AlGaIn2O6 in P1, neutral O vacancy (next to 3 In), 30-atom cell, from the pure elements
functional: PBE
remark: doubtful: it includes the strain energy of another functional's geometry
E_form: 2.25 eV

ordered W0.5Mo0.5N in P63/mmc, neutral Mo vacancy, 32-atom cell, from the pure elements
functional: MACE-MPA-0 (machine-learned potential)
E_form: 0.68 eV